First-principles data

When TaNbW2C4 (#10) ((100) in-plane biaxial strain of +0.5%) is calculated with r²SCAN, the electronic density of states near the Fermi level (within about 0.2 eV) is 0.397 states/eV per atom, the strain energy is 0.973 meV per atom and the avg. in-plane stress (+ = tension) is 2.961 GPa.
When Zr2Se3S (Cm) (-0.5% biaxial strain in the (100) plane) is calculated with PET-OMat-S+D3(BJ) (machine-learned potential), the volume per atom is 23.6 Å³/atom.
We ran PBE on BaZrFe4P4 (#12) ((100) in-plane biaxial strain of -0.8%) and found that its d_max from Zr to its first coordination shell is 3.192 Å and its strain perpendicular to the (100) plane is 2.519 %.
We ran PBEsol on beta1-PdZn and found that its electronic density of states near the Fermi level (within about 0.2 eV) is 0.211 states/eV per atom and its average v_F is 11.49 10⁵ m/s.